Computed values

crystal, space group, case, theory, remark, ionization potential (IP) [eV], experiment
(101) stannite Cu2SiTe4Zn surface, -, "outermost layer half a plane of Zn, subsurface Te, from the bulk band edges", HSE06, -, 5.23, -
YBO2Te, Cmc21, "(100) surface, ending in YBO2Te over YBO2Te, from the bulk band edges", HSE06, -, 4.51, -
PdF2, Pa-3, "(100) surface, ending in F over Pd, from the bulk band edges", HSE06, -, 7.53, -
(01-12) Al3Cs2F12Na surface, "R-3m, No. 166", "outermost layer 2 F, subsurface F, from the bulk band edges", HSE06, -, 10.35, -
(10-11) CsO8P2Sb surface, "P-3, No. 147", "outermost layer half a plane of Cs, subsurface O, from the bulk band edges", HSE06, -, 8.58, -
(011) C28H26Mn2N4O10 surface, "P-1, No. 2", "outermost layer H (out of CH), subsurface 2 H (out of C3H3O), 2 H, half a plane of C, C3HO (out of C3H3O), H, C (out of CH) and CHNO, from the bulk band edges", HSE06, -, 5.15, -
(001) LuNiO3 perovskite surface, "P21/c, No. 14", "outermost layer half a plane of O, subsurface Ni, from the bulk band edges", HSE06, -, 6.28, -
(111) LaO12Y7 surface, "I212121, No. 24", "outermost layer 2 O, subsurface 4 O, 2 O and 4 O, from the bulk band edges", r2SCAN, -, 5.89, -
(112) Cr2O8SnTe surface, "Cmmm, No. 65", "outermost layer 4 O, subsurface Cr2SnTe, from the bulk band edges", HSE06, -, 7.74, -
RbFeP2O7, P21/c, "(001) surface, ending in half a plane of O over half a plane of O and Rb, from the bulk band edges", r²SCAN+U, -, 7.75, -
(001) PbSnTe2 surface, "P4/mmm, No. 123", "outermost layer SnTe, subsurface PbTe, from the bulk band edges", r²SCAN+rVV10, -, 4.12, -
La4Ga2O9, P21/c, "(011) surface, ending in 2 O (out of 3 O) over O, O, 2 Ga, 2 La, O (out of 3 O) and O, from the bulk band edges", r2SCAN, -, 6.49, -
Cs3Cr2Cl9, P63/mmc, "(0001) surface, ending in Cs over 3 Cl, from the bulk band edges", r²SCAN+U+rVV10, -, 6.78, -
(0001) CdI2-type Se2Sn surface, -, "outermost layer Se, subsurface Sn, from the bulk band edges", r²SCAN+rVV10, -, 6.27, -
(010) CdCu2SSnTe3 surface, "Cm, No. 8", "outermost layer half a plane of Te, subsurface Cu, from the bulk band edges", r²SCAN+rVV10, -, 5.05, -
(100) C3Y4 surface, "I-43d, No. 220", "outermost layer half a plane of C, subsurface 2 Y, from the bulk band edges", r2SCAN, -, 3.20, -
(100) monoclinic O7P2Si surface, "P21/c, No. 14", "outermost layer 2 O, subsurface O and O, from the bulk band edges", HSE06, -, 10.27, -
(10-14) Ba3IrMn2O9 surface, "R-3m, No. 166", "outermost layer half a plane of O, subsurface Ba, from the bulk band edges", r2SCAN, -, 3.71, -
(001) ErPS surface, "Pnma, No. 62", "outermost layer 2 S, subsurface Er, from the bulk band edges", r2SCAN, 4f levels left out, 5.67, -
(21-30) wurtzite GaP surface, "P63mc, No. 186", "outermost layer GaP, subsurface GaP, from the bulk band edges", r2SCAN, -, 5.34, GaP (F-43m): ionisation energy = 6.05 eV
(011) CuInSTe surface, "I212121, No. 24", "outermost layer half a plane of S, subsurface Cu, from the bulk band edges", HSE06, -, 5.49, -
(11-20) In7S10 surface, "R32, No. 155", "outermost layer S, subsurface 2 S, from the bulk band edges", HSE06, -, 6.79, -
swedenborgite (Be4NaO7Sb), -, "(0001) face, outermost layer Be, subsurface NaO3, from the bulk band edges", r2SCAN, -, 6.44, -
(10-14) 57R-CSi surface, "R3m, No. 160", "outermost layer Si (out of Si2C), subsurface half a plane of C, Si (out of SiC2), C, half a plane of Si4C4, Si, CSi, C (out of CSi), Si (out of CSi), C, Si3C4 (out of Si4C4) and Si, from the bulk band edges", r2SCAN, -, 5.68, "CSi (cubic, F-43m): ionisation energy = 7 eV (photoemission threshold)"